{"compound": "SiH3(NiPr2)/Cu(111), clean surface", "system": "intact molecule, surface coverage 1.14 nm^-2", "method": "r²SCAN+rVV10", "remark": "at best metastable, as a reacted form is lower in r2SCAN+rVV10", "shortest Si_ads–Cu_surf bond distance [Å]": 2.34, "shortest H_ads–Cu_surf bond distance [Å]": 1.61, "maximum change in Si–H bond length upon adsorption [Å]": 0.181, "maximum change in Si–N bond length upon adsorption [Å]": 0.028, "maximum change in C–N bond length upon adsorption [Å]": 0.015}